Computed values

When zirconium-site platinum in ordered Hf0.5Zr0.5O2 [Cmmm, no. 65] is calculated with DFT-r2SCAN (remark: the spin is unsure), the on-site magnetic moment of Pt in the +1 charge state, integrated over the PAW sphere is 0.38 μB and the on-site magnetic moment of Pt in the -1 charge state, integrated over the PAW sphere is 0.64 μB.